Computed values

Within DFT-PBE, alpha-GeTe is found to have a calculated band gap of 0.61 eV. Measurements on it find an optical gap of 0.5 eV. Within HSE06@PBE, antifluorite K2Se in Fm-3m is found to have a calculated band gap of 3.02 eV.